Formula, Case, Functional, Remark, "Et − Ev (+1/0), Si0.75Ge0.25 [eV]"
an O vacancy with added H near the interface of SiO2 on Si0.75Ge0.25(001) strained to Si, 5.6 Å into the amorphous SiO2 from interface 1, hybrid DFT (HSE06), one site in one model; this method missed its lab check, 0.47